Calculated properties

| Formula | Case | Method | Remark | Shortest bond from adsorbate Si to surface Si [Å] | r_max(Cl–Si), adsorbate-internal bonds [Å] |
|---|---|---|---|---|---|
| SiCl3 adsorbed on Si-terminated Mo3Si(110) precovered with 11.8 O per nm² | 1.35 nm² cell | rev-vdW-DF2 | the surface itself rearranges; the layer has a lower arrangement that the search missed | 2.41 | 2.07 |